First-principles data

We ran r²SCAN on K₂Mn₂US₆ (space group C2/m) and found that its states at the Fermi level per eV per atom of its element (Mn 3d) is 0.24, its states at the Fermi level per eV per atom of its element (U 6d) is 0.021, its states at the Fermi level per eV per atom of its element (U 5f) is 0.15 and its states at the Fermi level per eV per atom of its element (S 3p) is 0.16. We ran r²SCAN on YZn₃ (space group Pnma) and found that its interband ε2 (3 eV) is 14 and its interband ε2 (5 eV) is 7.5.